GeCu2O4 (Fddd) (+2% biaxial strain in the (110) plane, other dimensions held) was studied in CHGNet 0.3.0 (machine-learned potential), where its strain energy equals 3.775 meV atom⁻¹ and its direction-averaged in-plane stress σ_ip (positive for tension) equals 2.691 GPa.